r2SCAN+rVV10 gives the reaction Si-H* + AlCl3 → Si-Cl* + AlHCl2 (ligand's swap with surface hydrogen) on Si(100)-(2×1):H (one H per dimer atom) (slab area 1.18 nm² per cell) (remark: its k-points omit Γ, so the gap may be too wide) a lowest unoccupied eigenvalue of the final-state slab (E_vac = 0, any gas-phase product removed) of -3.78 eV.
HSE06-D3(BJ)//r2SCAN+rVV10 gives the etch step Cl(g) → Cl (on its neighbour Si), with none of the surface's bonds parted (the first reaction of Cl• near the Ge-Si back bond of (*Si)2(*SiCl)GeCl) on Si0.5Ge0.5(100)-(2×1), with one Cl on each dimer atom (near the site: one Si atom starts bonded to Si at 2.35, Ge at 2.38, Ge at 2.40, Ge at 2.40 Å, 1.22 nm² cell) (remark: this method missed its lab check on barriers; another bond may react more easily; its electronic state is in doubt; one random arrangement of the alloy; semilocal DFT tends to lower or remove radicals' barriers; the etchant has already bound at the start; the saddle may be that of another motion; without the halogen atom's spin-orbit coupling) a transition-state energy relative to the separated reactants of -1.31 eV.
r2SCAN+rVV10 gives the reaction Si-N + HBr → Si-Br + H-N of one molecule with one Si-N bond in a-SiBCN containing 8 at.% H (Si28B24N54C8H10 cell) (at one 1.78 Å bond picked for a low transition state, with the attacked Si bonded to 3 N and 1 C, and the leaving N to 3 Si at angles of 107° and 119° to the bond, in the product) (remark: the glass is a bond-switching model; other bonds change too; the molecule splits at another bond first; the attacked bond doesn't fully break) a Bader charge on the attacked Si atom of 2.81 e, a Bader effective charge of the departing N atom of -1.98 e, a Bader charge of the bromine from the molecule of -0.68 e and an AIM charge on the hydrogen atom being transferred of 0.44 e.
r2SCAN+rVV10//rev-vdW-DF2 gives COOH(ads) on Rh(111) precovered with cyclopentadienyl (Cp) groups at 1.3 per nm² (cell cross-section 1.57 nm^2) (remark: the same calculation in rev-vdW-DF2 missed its lab check on clean surfaces; the slab's lower magnetic state isn't used; the clean surface's cell may differ in width) a ΔΔE_ads vs. clean surface (positive = weaker binding) of -0.07 eV.
PBEsol on r2SCAN geometries gives an Ti atom occupying an Ta site in amorphous Ta39Al14N47 (average over sites) (remark: not checked against measurements; a learned potential made the glass) a substitution energy with bulk Ti and bulk Ta as reference states of -0.90 eV.
HISS gives a regular Ge-Ge bond with 2 added F in the interfacial region of GeO2 on Ge(001) (z = 1.1 Å into Ge, with z = 0 at interface 1) (remark: one site in one model; not checked against measurements) a total energy gain from adding 2 free F atoms, charge state 0 throughout of 7.79 eV, a binding energy relative to 2 atomic F (positive if bound), E_F = 0 at the Ge VBM of 7.79 eV, a binding energy relative to 2 free F atoms (positive if bound), Fermi level at mid-gap of Ge of 7.79 eV and a binding energy w.r.t. 2 gas-phase F atoms (positive when bound), Fermi level at the conduction band edge of Ge of 7.79 eV.
HSE06+D3(BJ) gives an O vacancy near the interface of amorphous Al2O3 on monolayer MoS2 (5.3 Å into the amorphous Al2O3 from interface 2, at a site bonded to 3 Al) (remark: one site in one model; a metastable level; this method missed its lab check; includes rebonding) a vertical level for charge 0 → +1 above the VBM of monolayer MoS2 of 0.23 eV, a reorganisation energy released in charge state +1 after vertical charge transition from 0 of 1.90 eV and a mass-weighted atomic displacement on charge capture or emission, ΔQ (+1/0) of 7.3 amu^½ Å.
r2SCAN ΔSCF on r2SCAN+rVV10 geometries gives a Si atom (in C3H9Si; bonded to 3 C, and to N of the surface) of reacted SiMe3(OMe) (split into C3H9Si (on N) and CH3O (on Ta)) on structurally distorted (100)-oriented cubic TaN with a bare surface (coverage = 0.65/nm2) (remark: its lab check passed, but had no case like this; the thin slab distorts; the surface is metastable, as it has a lower form; the slab is probably too thin, so it may be 0.4 eV off; other products may be lower) a Si 2p3/2 core-level binding energy (CLBE, Fermi-level reference, aligned to one measured peak) of 101.40 eV.
r²SCAN gives S_O in ordered Hf0.5Zr0.5O2 [Pc] (O site, CN = 2 Hf + 2 Zr, ⟨d⟩ = 2.19 Å, M = 0 μB (q = +4) and 1 μB (q = +3), metastable geometry for q = +3) (remark: it has rearranged away from the named sites; one charge is never the lowest (negative U); one vibration describes it poorly; such values missed their lab check) a HR factor, q = +4, starting at the q = +3 geometry of 55, an energy of the effective phonon mode at charge +4, 1D configuration coordinate for the +4/+3 transition of 40 meV, a HR factor, q = +3, starting at the q = +4 geometry of 60 and an energy of the effective phonon mode at charge +3, 1D configuration coordinate for the +4/+3 transition of 30 meV.
HSE06-D3(BJ)//r2SCAN+rVV10 with a ωB97M-V cluster correction predicts that the etch step (*Ge)SiH2F → *GeH + SiHF(g) (SiHF leaving) on Ge(111) with a single hydrogen atom chemisorbed on each first-layer germanium atom (supercell cross-section 1.25 nm²) (remark: r2SCAN+rVV10 missed its lab check on desorption) has a reaction energy (products separated) of 2.42 eV.
r²SCAN gives mode I cleavage on (101) in orthorhombic PdSi [Pnma] (MnP prototype, lattice parameters b < a < c, cut across a 0.85 Å interplanar gap, each side ending in Si) (remark: not checked against measurements) a relaxed work of separation W_sep in the 1×1 surface cell (both surfaces combined) of 2.68 J/m^2, a rigid W_sep (both faces together, unrelaxed) of 3.25 J/m^2, a maximum traction under rigid separation of 24.9 GPa, a separation δ at maximum traction of 0.6 Å and an unrelaxed cleavage energy per broken bond of 0.48 eV.
ωB97M-V//ωB97X-D3(BJ) gives the gas-phase dissociative electron attachment e⁻ + Hf(OMe)4(PMe3) → Hf(OMe)3(PMe3) + OCH3⁻ (remark: not checked against measurements) a thermochemical threshold at 0 K of 3.57 eV.
r2SCAN ΔSCF on r2SCAN+rVV10 geometries predicts that a Si atom (in C3H9Si; bonded to 3 C, and to O of the surface) of reacted SiMe3Cl (split into C3H9Si (on O and Y) and Cl (on Y)) on clean (111) facet of bixbyite-structured Y2O3 (coverage = 0.52/nm2) (remark: its lab check passed, but had no case like this; other products may be lower) has an E_B(Si 2p3/2) (adsorbate-free surface E_vac = 0, calibrated to one experimental line) of 105.71 eV.
HSE06 gives N on O's site with added F near the interface of amorphous HfO2 on amorphous In2O3 (2.3 Å into the amorphous In2O3 from interface 1) (remark: one site in one model; includes a wider rearrangement of the stack; its depth differs with its charge; an unsure charge correction; not checked against measurements) a fluorine binding energy (positive when bound, relative to the free atom) for a charge-conserving reaction at q = +6 of 4.30 eV.
B3LYP-D4/C-PCM with 12 explicit outer waters predicts that [Ge(C2H2O3)(OH)3]- in aqueous media (trigonal bipyramidal, singlet, ligand bound by 1 alcohol O and 1 carboxyl O; ligand, in any protonation state: glycolate) has a mean Ge–O bond length (alcohol O of the ligand) of 1.831 Å, an average Ge–O bond distance for coordinated carboxy groups of 2.024 Å, an average Ge–OH bond length of 1.814 Å, a number of hydrogen bonds donated to outer-sphere water molecules of 3 and a total number of HBs accepted from the outer solvating waters of 9.
transition-state theory on PBEsol predicts that a single Si adatom on Mo(100) (remark: the same calculation in r2SCAN+rVV10 missed its lab check on barriers) has a k_hop,2 per path, second-easiest direction (T = 25 °C) of 3.6e-23 s⁻¹, a k_hop,2 per path, second-easiest direction (T = 100 °C) of 4.7e-16 s⁻¹, a k_hop,2 per path, second-easiest direction (T = 250 °C) of 6.1e-08 s⁻¹ and a k_hop,2 per path, second-easiest direction (T = 400 °C) of 0.0019 s⁻¹.
r²SCAN predicts that N on O's site in ZrSiO4 [I41/amd] has a net atomic charge of N from Bader analysis, defect charge state +5 of 0.64 e, a net atomic charge of N from Bader analysis, defect charge state +4 of 0.41 e, a net atomic charge of N from Bader analysis, defect charge state 0 of -1.45 e and a net atomic charge of N from Bader analysis, defect charge state -1 of -1.94 e.
transition-state theory with Eckart tunneling on ωB97M-V//ωB97X-D3(BJ) gives the gas-phase abstraction Ru(cod)(CO)3 + NH2 → Ru(cyclo[CH2CH2CHCHCH2CHCHCH])(CO)3 + NH3 (cod: 1,5-cyclooctadiene) (remark: not checked against measurements) a log10 of the reaction efficiency k/k_coll at 100 °C in the high-pressure limit of -5.9, a log10 of the reaction efficiency k/k_coll at 200 °C in the high-pressure limit of -5.6, a log10 of the reaction efficiency k/k_coll at 300 °C in the high-pressure limit of -5.4 and a log10 of the reaction efficiency k/k_coll at 400 °C in the high-pressure limit of -5.2.
LAK on r2SCAN geometries gives a Zn atom (bonded to 4 O; 2.50 Å from the defect) at interstitial H (charge +1; as a hydroxyl; nearest metals Zn at 2.4 Å, In at 2.5 Å, Zn at 2.5 Å, Ga at 2.6 Å and Zn at 2.7 Å) in non-crystalline In–Ga–Zn oxide with [In]:[Ga]:[Zn] = 3:2:1 (remark: such values missed their lab check; a learned potential made the glass) a ⁶⁷Zn quadrupole coupling constant (C_Q) of 30.5 MHz.
HSE06-D3(BJ)//r2SCAN+rVV10 gives the reaction N-GaEt2* + N2H4 → N-GaEt(NHNH2)* + C2H6 (co-reactant's ligand exchange; following N-H* + GaEt3 → N-GaEt2* + C2H6; the grafted Ga is bonded to one N and one NH2 of the surface) on β-Si3N4(0001) with 6.0 NH2 and 6.0 NH per nm² (1.50 nm² cell) (remark: not checked against measurements) a reactant adsorption energy (negative if bound) of -0.57 eV, a ΔE_rxn (separated reactants → separated products) of -0.53 eV, a net energy change from isolated reactants to isolated products at the most favorable site examined of -0.98 eV, a reaction energy ΔE from non-interacting reactants to adsorbed products, desorption not included of -0.82 eV and an E_des of the gas-phase product of 0.29 eV.
LAK on r2SCAN geometries predicts that an O atom (bonded to 2 Ga and 1 Zn; 2.83 Å from the defect) at an O vacancy holding one H (charge +1; as H on metal; the missing O was bonded to 2 Ga and 1 Zn; nearest metals Ga at 1.8 Å, Zn at 2.0 Å, Ga at 2.8 Å, Ga at 3.5 Å and Ga at 3.6 Å) in amorphous Ga-Zn-O with Ga:Zn = 1:1 (remark: such values missed their lab check; a learned potential made the glass) has an electric quadrupole coupling constant C_Q of the O-17 nucleus of 4.74 MHz.
r2SCAN on HSE06 geometries gives O_N–Y_Al in wurtzite AlN [P6_3mc] (charge 0, spin 1/2, about C1 symmetry, nucleus: Al with 4 N at 1.86 to 1.90 Å, 3.09 Å from the atom with the most spin) (remark: this charge is never the stable one) an atomic spin population (Voronoi partitioning) of 0.015 electrons.
ωB97M-V//ωB97X-D3(BJ) predicts that the gas-phase silylation ReCl5 + SiHCl3 → Re(SiCl3)Cl4 + HCl (remark: not checked against measurements; strong spin-orbit coupling is left out) has a TS enthalpy relative to isolated reactants (triplet surface, T = 298 K) of 123.1 kJ/mol.
r²SCAN predicts that an O atom (bonded to 4 In; 3.99 Å from the defect) at an O vacancy with one H 2.2 Å away (charge -1; as H on metal; the missing O was bonded to 1 In, 1 Ga and 2 Zn; the metals nearest to the vacant site are Zn at 1.4 Å, Ga at 1.5 Å, Zn at 2.0 Å, In at 2.4 Å and Zn at 3.4 Å) in non-crystalline In–Ga–Zn oxide with [In]:[Ga]:[Zn] = 4:2:3 (remark: such values missed their lab check; a learned potential made the glass; it may ionize in a larger cell; metals trap two of the electrons, and in HSE06 such forms are almost never as stable as charge +1) has an electric quadrupole coupling constant C_Q of the O-17 nucleus of 2.18 MHz and an asymmetry parameter of the nuclear quadrupole interaction of 0.58.
RPBE predicts that Mg_4/CoSi2(111) (bare, Si-Co-Si-terminated) (lowest-energy structure found, unreacted with the surface) (remark: the same calculation in r2SCAN+rVV10 missed its lab check) has a binding energy per atom relative to isolated adatoms (positive = bound) of -0.46 eV, an energy required to detach a single atom from the cluster onto the bare surface as an isolated adatom of -0.87 eV, an energy per atom relative to the bulk metal of -0.52 eV, an E_b/n relative to isolated gas-phase atoms (positive = bound) of 1.85 eV and a ΔE of fission into supported clusters of size 2 and 2 of -1.10 eV.
r²SCAN gives Ca_Hf–V_O in baddeleyite-type HfO2 (net charge -2, at the O lattice position having 3 Hf atoms 2.04 to 2.14 Å away) (remark: such values missed their lab check) an O 1s binding energy shift relative to defect-free bulk in the initial-state approximation (single atom 3.2 Å from the defect centre) of -0.85 eV, an initial-state ΔE_B(O 1s), defective minus perfect crystal, for a single atom 3.3 Å from the defect centre (lower signed value of 2 site types there) of -0.81 eV, an initial-state O 1s core-level binding energy shift relative to the pristine crystal for an atom 3.3 Å from the defect center (higher value of 2 inequivalent site types at that distance) of -0.38 eV, an O 1s binding energy shift relative to defect-free bulk in the initial-state approximation (single atom 3.5 Å from the defect centre) of -0.30 eV and an O 1s binding energy shift relative to defect-free bulk in the initial-state approximation (single atom 4.0 Å from the defect centre) of -0.31 eV.
PBEsol gives Re_C in cubic diamond (C) (charge state +1, 2 unpaired electrons) (remark: from a small supercell, whose images affect the defect strongly) an on-site IFC of Re (isotropic) of 50.2 eV/Å².
LAK ΔSCF on r2SCAN geometries gives an O atom (bonded to 1 Si at 1.62 Å, 1 Al at 1.82 Å and 1 Ti at 2.23 Å; bonded to the added Al; 2.2 Å into the amorphous SiO2 from the electrode's outer plane) at Al on N's site (2.0 Å into the amorphous SiO2 from the electrode's outer plane) in a stack of amorphous SiO2 between TiN(001) electrodes with 1.7 more O per nm² (remark: atoms' shifts narrowly missed their lab check; one small model of the interface; atoms move off their sites) a XPS binding-energy shift of O 1s from the same atom's defect-free value of 1.10 eV.
DD-r2SCAN predicts that C_B–C_B in c-BN (lowest-energy configuration for each charge state) (remark: the pair may not be bound; not checked against measurements) has a relaxation volume at charge +2, Fermi level at the top of the valence band of -2.1 Å^3, a relaxation volume of the defect with charge +2, electron chemical potential at the CBM of -0.9 Å^3, a lowest (most negative or least positive) strain derivative of the formation energy among defect orientations, (001) biaxial tension, charge state +2, Fermi level at the valence band maximum of 79 meV/%, a maximum dE_f/dε over defect orientations for biaxial tensile strain in the (001) plane, q = +2, E_F at the VBM of 92 meV/%, a dE_f/dε for uniaxial stress ∥ [110] (ε > 0 in tension, q = +2, E_F = E_VBM, min. over orientations) of 40 meV/% and a max. dE_f/dε over orientations (uniaxial stress ∥ [110], tensile ε > 0, q = +2, E_F = E_VBM) of 51 meV/%.
transition-state theory on ωB97M-V//PBE0-D3(BJ) gives the gas-phase reaction AlMeCl2 + H2O → AlCl2(OH) + CH4 (remark: not checked against measurements; the reactants first form a complex; the barrier from the reactants' complex may be much higher) a log10(k_obs/s⁻¹) under pseudo-first-order conditions, 100 Pa co-reactant, 200 °C of 2.8, a log10(k_obs/s⁻¹) under pseudo-first-order conditions, 100 Pa co-reactant, 300 °C of 2.7 and a log10(k_obs/s⁻¹) under pseudo-first-order conditions, 100 Pa co-reactant, 400 °C of 2.6.
RPBE//rev-vdW-DF2 predicts that SiICH3* → CH3* + SiI* on the Si-terminated ZrSi2(021) surface (c < a < b) (remark: not checked against measurements) has a ΔE of reaction with adsorbates at infinite separation of -0.55 eV.
DD-RSH-CAM + a hydrogenic model with r2SCAN's band mass gives Er on Mg's site in MgZn7Se8 [F-43m] (an ordered alloy) (remark: this method missed its lab check; 4f levels left out) a (0/+) defect level above the top of the valence band of 3.18 eV and a donor ionization energy (0/+) of 0.02 eV.